Computed values

Crystal & Case & Method & Mean Bader charge of Ti [e] & Mean Bader charge of Hf [e] & Mean Bader charge of Zr [e] & Mean Bader charge of O [e] \\
\hline
Ti-doped antipolar orthorhombic Pbca Hf0.75Zr0.25O2 with 3.12% of the cation sites occupied by Ti & zero stress, one Hf23Zr8TiO64 special quasirandom structure (SQS) & r2SCAN+rVV10 & 2.36 & 2.73 & 2.69 & -1.35 \\